{"compound": "gaseous InCl(OEt)", "system": "name: chloro(ethoxo)indium", "method": "ωB97X-D3(BJ)", "distance between the indium and chlorine atoms [Å]": 2.344, "distance between the indium and oxygen atoms [Å]": 2.000, "Cl–In–O valence angle [°]": 114}
{"compound": "gaseous InCl2(SMe)⁻", "system": "doublet, anion of: dichloro(methanethiolato)indium", "method": "ωB97X-D3(BJ)", "In–Cl distance (center to ligand) [Å]": 2.447, "distance between the indium and sulfur atoms [Å]": 2.460, "Cl–In–Cl interatomic angle [°]": 103, "Cl–In–S valence angle [°]": 106}
{"compound": "bimolecular gas-phase exchange In(CH3)3 + AlCl3 → In(CH3)2Cl + Al(CH3)Cl2", "method": "ωB97X-D3(BJ)", "length of the newly formed In–Cl bond in the first product [Å]": 2.36, "Mayer bond order (MBO) of the newly formed In–Cl bond in the first product": 0.92, "charge on In in the first product from Hirshfeld population analysis [e]": 0.62, "Al-C distance (new bond, second product) [Å]": 1.93, "Al–C Mayer bond order in the second product (new bond)": 1.13, "partial atomic charge of aluminum in the second product (Hirshfeld method) [e]": 0.56}
{"compound": "bimolecular gas-phase exchange InCl3 + Zn(C2H5)2 → In(C2H5)Cl2 + Zn(C2H5)Cl", "method": "ωB97X-D3(BJ)", "In–Cl interatomic distance for the bond that reacts in the first reactant [Å]": 2.28, "first-reactant Mayer bond order for the In–Cl bond that undergoes reaction": 1.06, "Hirshfeld charge q_In in reactant 1 [e]": 0.67, "Zn–C interatomic distance for the bond undergoing reaction in the second reactant [Å]": 1.96, "Mayer bond order (MBO) of the reactive Zn–C bond in the second reactant": 0.97, "Hirshfeld partial charge on the Zn atom of the second reactant [e]": 0.48}
{"compound": "gaseous InCl(NEtMe)", "system": "name: chloro(ethylmethylamido)indium", "method": "ωB97X-D3(BJ)", "distance between the indium and chlorine atoms [Å]": 2.462, "distance between the indium and nitrogen atoms [Å]": 2.714, "Cl–In–N valence angle [°]": 76}
{"compound": "reaction intermediate of InCl3 + AlH(CH3)2 → InHCl2 + Al(CH3)2Cl (ligand exchange, gas phase)", "system": "on the singlet surface, new bonds made with the old ones still present", "method": "ωB97X-D3(BJ)", "In-Cl bond length (bond that breaks during the reaction) [Å]": 2.51, "Mayer bond order of the In–Cl bond broken in the reaction": 0.47, "Al-H bond length (bond that breaks during the reaction) [Å]": 1.83, "Mayer bond order of the Al–H bond broken in the reaction": 0.40, "In–H separation for the bond created by the reaction [Å]": 1.81, "indium-hydrogen bond order from Mayer analysis for the bond that the reaction forms": 0.52}
{"compound": "gaseous InCl2(OtBu)⁺", "system": "doublet, cation of: (tert-butoxo)dichloroindium", "method": "ωB97X-D3(BJ)", "remark": "the ion is at best metastable", "In–Cl distance (center to ligand) [Å]": 2.237, "distance between the indium and oxygen atoms [Å]": 2.157, "Cl–In–Cl interatomic angle [°]": 148, "smallest chlorine–indium–oxygen angle [°]": 105, "maximum bond angle θ(Cl-In-O) [°]": 107}
{"compound": "an intermediate of the gas-phase ligand exchange InCl3 + AlH3 → InHCl2 + AlH2Cl", "system": "singlet, with both the old and the new bonds", "method": "ωB97X-D3(BJ)", "In-Cl bond length (bond that breaks during the reaction) [Å]": 2.52, "Mayer bond order of the In–Cl bond broken in the reaction": 0.45, "Al-H bond length (bond that breaks during the reaction) [Å]": 1.79, "Mayer bond order of the Al–H bond broken in the reaction": 0.43, "In–H separation for the bond created by the reaction [Å]": 1.83, "indium-hydrogen bond order from Mayer analysis for the bond that the reaction forms": 0.50}
{"compound": "gaseous InCl3(CO)", "system": "name: carbonyltrichloroindium", "method": "ωB97X-D3(BJ)", "In–Cl distance (center to ligand) [Å]": 2.299, "distance between the indium and carbon atoms [Å]": 2.581, "smallest carbon–indium–chlorine angle [°]": 94, "maximum bond angle θ(C-In-Cl) [°]": 95, "Cl–In–Cl interatomic angle [°]": 119}
{"compound": "reactant complex (RC) for the abstraction InCl3(g) + SiH3(g) → InCl2(g) + SiH3Cl(g)", "system": "multiplicity: doublet", "method": "ωB97X-D3(BJ)", "In-Cl bond length (bond that breaks during the reaction) [Å]": 2.31, "Mayer bond order of the In–Cl bond broken in the reaction": 0.98, "Si–Cl separation for the bond created by the reaction [Å]": 3.77, "silicon-chlorine bond order from Mayer analysis for the bond that the reaction forms": 0.04}
{"compound": "the transition state of the gas-phase ligand exchange InCl3 + Al(C2H5)3 → In(C2H5)Cl2 + Al(C2H5)2Cl", "system": "singlet path", "method": "ωB97X-D3(BJ)", "breaking In–Cl bond length [Å]": 2.68, "order of the breaking indium-chlorine bond from Mayer analysis": 0.31, "breaking Al–C bond length [Å]": 3.26, "order of the breaking aluminum-carbon bond from Mayer analysis": 0.04, "forming In–C bond length [Å]": 2.15, "Mayer's bond order for the nascent indium-carbon bond": 0.97}